Calculated properties

With r²SCAN+U, we obtain for the titanium vanadium oxide TiV₁₅O₂₄ (#1) an other spins edge below the valence band top of 0.55 eV and an other spins edge above the conduction band bottom of 0.28 eV. Calculations on Ba5AlRh2O11 (Pnma) with r2SCAN yield an other spins edge below the valence band top of 0.36 eV and an other spins edge above the conduction band bottom of 2.21 eV. Calculations on Eu(OH)Cl (#186) with r2SCAN yield an other spins edge below the valence band top of 5.05 eV and an other spins edge above the conduction band bottom of 0.28 eV. Calculations on NaGd(SO4)2·H2O (P3221) with r2SCAN yield an other spins edge below the valence band top of 0.02 eV and an other spins edge above the conduction band bottom of 1.90 eV. With r²SCAN+U, we obtain for Rb₇EuFe₆O₂(PO₄)₈ (#2) an other spins edge below the valence band top of 0.05 eV and an other spins edge above the conduction band bottom of 2.08 eV. Calculations on Fe₃CrV₂(PO₄)₆ (#1) with r²SCAN+U yield an other spins edge below the valence band top of 0.33 eV and an other spins edge above the conduction band bottom of 0.11 eV. Calculations on the rubidium cerium yttrium telluride Rb₄CeY₃Te₈ (#166) with r²SCAN+rVV10 yield an other spins edge below the valence band top of 0.71 eV and an other spins edge above the conduction band bottom of 0.03 eV. With r2SCAN, we obtain for Eu2H3I (P-3m1) an other spins edge below the valence band top of 2.07 eV and an other spins edge above the conduction band bottom of 0.60 eV. Calculations on Ce₆CdSi₂S₁₄ (#143) with r2SCAN yield an other spins edge below the valence band top of 1.18 eV and an other spins edge above the conduction band bottom of 0.26 eV. With r²SCAN+rVV10, we obtain for C₂₄H₁₆Cu₄N₃₀ (#2) an other spins edge below the valence band top of 0.26 eV and an other spins edge above the conduction band bottom of 0.26 eV. With r²SCAN+U, we obtain for the cesium palladium plutonium oxide Cs₂PdPu₃O₁₂ (#148) an other spins edge below the valence band top of 0.31 eV and an other spins edge above the conduction band bottom of 0.56 eV. Calculations on C₁₁H₁₉Cl₂FeN₂PS (#2) with r²SCAN+rVV10 yield an other spins edge below the valence band top of 1.42 eV and an other spins edge above the conduction band bottom of 0.63 eV.